{"formula": "coincidence interface of Cu(111) with Mo(110)", "case": "CSL-type match of 10:8 surface cells, in-plane rotation 5.3°, Mo strain 0.3% and -1.7%", "xc": "PBEsol", "remark": "not checked against measurements; an idealized interface", "W_sep for cleavage within the Cu, interfacial Cu layer left on the interface [J/m^2]": 3.23}
{"formula": "the coincidence interface of Cu(111) with N-terminated wurtzite AlN(000-1)", "case": "matched at 13:9 surface cells, rotated by 13.9°, AlN strained by -2.2% and -2.2%", "xc": "r²SCAN+rVV10", "remark": "not checked against measurements; an idealized interface; the clean interface may be only metastable", "W_sep for cleavage within the Cu, interfacial Cu layer left on the interface [J/m^2]": 3.93}
{"formula": "coincidence interface of Cu(111) with Ta-terminated trigonal Ta2N(0001)", "case": "near-coincidence 13:9 cell, rotated through 13.9°, Ta2N layer under -1.2% and -1.2% in-plane strain", "xc": "RPBE", "remark": "not checked against measurements; an idealized interface", "W_sep for cleavage within the Cu, interfacial Cu layer left on the interface [J/m^2]": 2.00}
{"formula": "coincidence interface of Cu(111) with O-terminated α-quartz SiO2(0001)", "case": "near-coincidence 4:1 cell, rotated through 0°, SiO2 layer under 2.8% and 2.8% in-plane strain", "xc": "r²SCAN", "remark": "not checked against measurements; an idealized interface; the bare oxygen-rich face may have a lower form; the clean interface may be only metastable", "W_sep for cleavage within the Cu, interfacial Cu layer left on the interface [J/m^2]": 3.17}
{"formula": "the coincidence interface of Cu(111) with W(110)", "case": "matched at 10:8 surface cells, rotated by 5.3°, W strained by -0.3% and -2.3%", "xc": "r²SCAN", "remark": "not checked against measurements; an idealized interface", "W_sep for cleavage within the Cu, interfacial Cu layer left on the interface [J/m^2]": 3.18}